Within GGA-PBEsol, Al$_{2}$LaPd$_{2}$(100) surface (space group P4/nmm, No. 129) (8.8 Å thick film) is found to have a workfunction of 3.92 eV.
A Bi dopant on a Si site (site 1 of 2) in ordered Ge$_{0.25}$Si$_{0.75}$O$_{2}$ (space group Immm, No. 71) (1 in every 9 substituted) was studied in GGA-PBEsol (remark: doubtful), where its total magnetic moment per cell equals 0.333 μ_B and its largest on-site spin moment equals 0.053 μ_B.
Within LDA, a neutral missing Mo atom in MoNbSe$_{3}$Te (space group P3m1, No. 156) (24-atom supercell) is found to have a density of states N(E) averaged over approximately E$_{F}$ ± 0.4 eV of 0.836 states/eV per atom.
A neutral missing N atom (next to 1 Ge and 3 Si) in ordered Ge$_{0.5}$Si$_{2.5}$N$_{4}$ (space group R$\bar{3}$m, No. 166) (pure-element reservoirs, 28-atom supercell) was studied in GGA-PBE, where its defect formation energy equals 3.96 eV.